Simulation summary

With rev-vdW-DF2, we obtain for SiH2I2 adsorbed on Co/Si-terminated CoSi2(110) a shortest bond from adsorbate I to surface Co of 2.70 Å, a I-Si bond length within the adsorbate of 2.49 Å and a Si-H bond length within the adsorbate of 1.49 Å.